First-principles data

At the HSE06 hybrid DFT level, HgInAlTe$_{4}$ (I-4) shows a volume per atom of 34.8 A^3/atom.
At the DFT (PBEsol) level, chalcopyrite magnesium silicon arsenide shows a volume per atom of 23.4 A^3/atom.
According to r2SCAN meta-GGA, Cd$_{6}$S$_{3}$SeTe$_{2}$ (P3m1) has a volume per atom of 29.0 A^3/atom.
According to MACE-MPA-0 (machine-learned potential), MgCdS2 (P3m1) has a volume per atom of 24.7 A^3/atom.
At the DFT (PBEsol) level, Mg2Pd3As (R-3m) shows a volume per atom of 16.4 A^3/atom.
At the r2SCAN meta-GGA level, ordered In$_{1.5}$Ga$_{0.5}$Se$_{3}$ (R3) shows a volume per atom of 24.7 A^3/atom.
At the SCAN+rVV10 level, Ba$_{4}$MgAl (P4/mmm) shows a volume per atom of 46.4 A^3/atom.
According to rigid-ion Morse (force field), pseudobrookite-type dialuminium titanium pentaoxide (+1.2% uniaxial strain along [010]) (remark: doubtful: it relaxed to a cell whose proportions differ from the given one's by over 8%) has a volume per atom of 10.3 A^3/atom.
According to DFT-LDA, SrMgCo2Si2 (P-3m1) has a volume per atom of 16.4 A^3/atom.
At the DFT (PBEsol) level, Sr$_{2}$Cu$_{3}$O$_{5}$ (Cmmm) shows a volume per atom of 12.9 A^3/atom.
At the DFT (PBEsol) level, BeAg2SnS4 (I-42m, tetragonal) shows a volume per atom of 20.5 A^3/atom.
According to PET-OMAD-S (machine-learned potential), ordered PbSnS$_{1.5}$Se$_{0.5}$ (Cm) has a volume per atom of 25.3 A^3/atom.
At the r2SCAN meta-GGA level, WPt (P-1) shows a volume per atom of 15.4 A^3/atom.
At the DFT (PBEsol) level, LaPt$_{2}$Ge$_{2}$ (I4/mmm) shows a volume per atom of 19.2 A^3/atom.
According to WC, Li$_{6}$YLuAs$_{4}$ (C2/m) has a volume per atom of 17.0 A^3/atom.
According to MACE-MPA-0 (machine-learned potential), In$_{4}$BiSb$_{3}$ (I4mm) has a volume per atom of 31.3 A^3/atom.